Compound  Case  Functional  Remark  Result
bare TiN(100)  reaction [C4H4N]* + MoO2Cl2 → Cl* + [C4H4N]MoO2Cl* at a full inhibitor layer of pyrrole (bound by pyrrole → C4H4N* + ½ H2; 3.9 per nm²), 1.78 nm² cell, gas at 10 Pa  transition-state theory on r2SCAN+rVV10  not checked against measurements; its electronic state is in doubt; other bonds change too; with estimated vibrations  activation energy of the reaction from the adsorbed state, from the local Arrhenius slope at 400 °C 1.00 eV; log10 of the pre-exponential factor for the reaction from the adsorbed state in s⁻¹ at 400 °C 13.2; log k (base 10, k in s⁻¹) for the surface reaction from the adsorbed state at 400 °C 5.7; lg(k_rev/s⁻¹), T = 400 °C 9.3; base-10 logarithm of the per-site forward rate in s⁻¹ at 400 °C, assuming no reverse reaction 4.1
bare W(110)  reaction Hf(NMe2)4 → C8H23HfN4* + H* (by C-H scission; Hf(NMe2)4 = tetrakis(dimethylamido)hafnium) at a full inhibitor layer of diethyl sulfide (bound by Et2S → C2H5S* + C2H5*; 2.7 per nm²), 1.48 nm² cell, gas at 10 Pa  transition-state theory on rev-vdW-DF2//r2SCAN+rVV10  not checked against measurements; the inhibitors move aside, over an unknown barrier; with estimated vibrations  activation energy of the reaction from the adsorbed state, from the local Arrhenius slope at 250 °C 1.35 eV; log k (base 10, k in s⁻¹) for the surface reaction from the adsorbed state at 250 °C -4.4; lg(k_rev/s⁻¹), T = 250 °C 5.9; log10 of the reactive sticking coefficient at 250 °C -18.6
amorphous SiO2 surface with an OH density of 4.1 nm⁻²  reaction O-H* + SiH3Me → O-SiH2Me* + H2 (SiH3Me = methylsilane), A = 1.45 nm², P = 10 Pa  transition-state theory on HSE06-D3(BJ)//r2SCAN+rVV10  r2SCAN+rVV10 missed its lab check on sticking probabilities; one patch of a glass that a learned potential made; the slab has a lower form  activation energy of the reaction from the adsorbed state, from the local Arrhenius slope at 250 °C 1.48 eV; log k (base 10, k in s⁻¹) for the surface reaction from the adsorbed state at 250 °C -3.4; lg(k_rev/s⁻¹), T = 250 °C -11.7; log10 of the reactive sticking coefficient at 250 °C -13.7
bare Cu(111)  reaction C6H6N* + H2O → aniline + OH* at a full inhibitor layer of aniline (bound by aniline → C6H6N* + ½ H2; 5.4 per nm²), 1.48 nm² cell, gas at 10 Pa  transition-state theory on optB88-vdW//r2SCAN+rVV10  r2SCAN+rVV10 missed its lab check on layers' densities and losses; the reference surface relaxed to a lower form  activation energy of the reaction from the adsorbed state, from the local Arrhenius slope at 250 °C 0.14 eV; log k (base 10, k in s⁻¹) for the surface reaction from the adsorbed state at 250 °C 11.3; lg(k_rev/s⁻¹), T = 250 °C 11.9; log10 of the reactive sticking coefficient at 250 °C -5.8
amorphous HfO2 surface with an OH density of 6.7 nm⁻²  reaction O-H* + Hf(OtBu)4 → O-Hf(OtBu)3* + tBuOH (Hf(OtBu)4 = tetrakis(tert-butoxo)hafnium) at a full inhibitor layer of aniline (bound by aniline + OH* → C6H6N* + H2O; 4.2 per nm²), A = 1.19 nm², P = 10 Pa  transition-state theory on HSE06-D3(BJ)//r2SCAN+rVV10  not checked against measurements; a surface atom is drawn up, over an unknown barrier; an unconfirmed saddle; crowded by its periodic images; one patch of a glass that a learned potential made; with estimated vibrations  activation energy of the reaction from the adsorbed state, from the local Arrhenius slope at 250 °C 2.56 eV; log k (base 10, k in s⁻¹) for the surface reaction from the adsorbed state at 250 °C -15.9
amorphous Si3N4 with 4.3 NH2 and 4.3 NH per nm²  reaction Ru(dmbd)(CO)3 → Ru(dmbd)(CO)2* + CO (Ru(dmbd)(CO)3 = tricarbonyl(2,3-dimethylbutadiene)ruthenium) at a full inhibitor layer of acetic acid (bound by AcOH + NH2* → C2H3O2* + NH3; 4.3 per nm²), less one molecule per cell,, 1.16 nm² cell, gas at 10 Pa  transition-state theory on rev-vdW-DF2//r2SCAN+rVV10  not checked against measurements; an unconfirmed saddle; its edge-sharing tetrahedra may be unusually reactive; one patch of a glass that a learned potential made; the slab has a lower form; with estimated vibrations  activation energy of the reaction from the adsorbed state, from the local Arrhenius slope at 250 °C 2.06 eV; log k (base 10, k in s⁻¹) for the surface reaction from the adsorbed state at 250 °C -5.7; lg(k_rev/s⁻¹), T = 250 °C 6.2; log10 of the reactive sticking coefficient at 250 °C -18.7
H-terminated Si(100)-(2×1), one H per surface dimer atom  reaction Si-H* + BuPO3H2 → Si-O2P(OH)Bu* + H2 (BuPO3H2 = butylphosphonic acid), A = 1.18 nm², P = 10 Pa  transition-state theory on rev-vdW-DF2//r2SCAN+rVV10  this method missed its lab check on sticking probabilities  activation energy of the reaction from the adsorbed state, from the local Arrhenius slope at 250 °C 0.68 eV; log k (base 10, k in s⁻¹) for the surface reaction from the adsorbed state at 250 °C 5.1; lg(k_rev/s⁻¹), T = 250 °C -2.3; log10 of the reactive sticking coefficient at 250 °C -8.1
bare amorphous Al2O3  reaction Hf(NEtMe)4 → Hf(NEtMe)3* + NEtMe* (Hf(NEtMe)4 = tetrakis(ethylmethylamido)hafnium), 1.11 nm² cell, gas at 10 Pa  transition-state theory on HSE06-D3(BJ)//r2SCAN+rVV10  r2SCAN+rVV10 missed its lab check on sticking probabilities; an unconfirmed saddle; crowded by its periodic images; includes a rearrangement of the surface; one patch of a glass that a learned potential made; with estimated vibrations  activation energy of the reaction from the adsorbed state, from the local Arrhenius slope at 250 °C 1.24 eV; log k (base 10, k in s⁻¹) for the surface reaction from the adsorbed state at 250 °C 2.5; base-10 logarithm of the per-site forward rate in s⁻¹ at 250 °C, assuming no reverse reaction 2.5
bare Mo(110) slab  reaction MoO2Cl2 → MoOCl2* + O* at a full inhibitor layer of 1-hexyne (bound by BuCCH → C6H9* + ½ H2; 5.9 per nm²), A = 1.54 nm², P = 10 Pa  transition-state theory on optB88-vdW//r2SCAN+rVV10  not checked against measurements; from a constrained structure, not a true saddle; the inhibitors move aside, over an unknown barrier; the top may be a constrained point on the way into the layer; with estimated vibrations  activation energy of the reaction from the adsorbed state, from the local Arrhenius slope at 400 °C 2.74 eV; log k (base 10, k in s⁻¹) for the surface reaction from the adsorbed state at 400 °C -8.3; lg(k_rev/s⁻¹), T = 400 °C -11.7; log10 of the reactive sticking coefficient at 400 °C -21.8
bare Ru(0001)  reaction RuCp2 → C10H9Ru* + H* (by C-H scission; RuCp2 = bis(cyclopentadienyl)ruthenium) at a full inhibitor layer of pyridine (bound by pyridine → pyridine*; 2.5 per nm²), less one molecule per cell,, 1.57 nm² cell, gas at 10 Pa  transition-state theory on rev-vdW-DF2//r2SCAN+rVV10  not checked against measurements; from a constrained structure, not a true saddle; with estimated vibrations  activation energy of the reaction from the adsorbed state, from the local Arrhenius slope at 250 °C 0.14 eV; log k (base 10, k in s⁻¹) for the surface reaction from the adsorbed state at 250 °C 11.8; lg(k_rev/s⁻¹), T = 250 °C 7.6; log10 of the reactive sticking coefficient at 250 °C 0.0
Cu2O(100) model of the Cu native oxide, with 5.6 bridging OH sites per nm²  reaction Mo(CO)6 → Mo(CO)5* + CO, A = 1.43 nm², P = 10 Pa  transition-state theory on r2SCAN+rVV10  this method missed its lab check on sticking probabilities  activation energy of the reaction from the adsorbed state, from the local Arrhenius slope at 250 °C 0.86 eV; log10 of the pre-exponential factor for the reaction from the adsorbed state in s⁻¹ at 250 °C 12.0; log k (base 10, k in s⁻¹) for the surface reaction from the adsorbed state at 250 °C 3.7; lg(k_rev/s⁻¹), T = 250 °C 6.7; log10 of the reactive sticking coefficient at 250 °C -8.7
chlorine-passivated Si0.5Ge0.5(100)-(2×1) surface with a single Cl on every dimer atom  reaction Cl* + B2H6 → H* + B2H5Cl, A = 1.22 nm², P = 10 Pa  transition-state theory on optB88-vdW//r2SCAN+rVV10  r2SCAN+rVV10 missed its lab check on sticking probabilities; a lower path may exist; one random arrangement of the alloy  activation energy of the reaction from the adsorbed state, from the local Arrhenius slope at 250 °C 1.64 eV; log k (base 10, k in s⁻¹) for the surface reaction from the adsorbed state at 250 °C -4.8; lg(k_rev/s⁻¹), T = 250 °C 0.6; log10 of the reactive sticking coefficient at 250 °C -17.5
AlN(0001) with θ(NH2) = 0.75 and θ(NH3) = 0.25 per top-layer Al atom  reaction Mo(PhEt)2 → Mo(PhEt)* + PhEt (Mo(PhEt)2 = bis(ethylbenzene)molybdenum), A = 1.00 nm², P = 10 Pa  transition-state theory on r2SCAN+rVV10  this method missed its lab check on sticking probabilities; a lower path may exist; from a constrained structure, not a true saddle; the polar slab has an unscreened field; with estimated vibrations  activation energy of the reaction from the adsorbed state, from the local Arrhenius slope at 250 °C 1.48 eV; log10 of the pre-exponential factor for the reaction from the adsorbed state in s⁻¹ at 250 °C 11.1; log k (base 10, k in s⁻¹) for the surface reaction from the adsorbed state at 250 °C -3.2
hydroxylated m-ZrO2(-111) slab carrying 4.5 bridging OH per nm²  reaction O-H* + Ru(EtCp)(NC4H4) → O-Ru(EtCp)* + pyrrole (Ru(EtCp)(NC4H4) = (ethylcyclopentadienyl)(pyrrolyl)ruthenium), A = 1.33 nm², P = 10 Pa  transition-state theory on optB88-vdW//r2SCAN+rVV10  r2SCAN+rVV10 missed its lab check on sticking probabilities; a higher saddle may lie on the way; a lower path may exist  activation energy of the reaction from the adsorbed state, from the local Arrhenius slope at 250 °C 1.39 eV; log k (base 10, k in s⁻¹) for the surface reaction from the adsorbed state at 250 °C 0.7; lg(k_rev/s⁻¹), T = 250 °C 3.9; log10 of the reactive sticking coefficient at 250 °C -2.8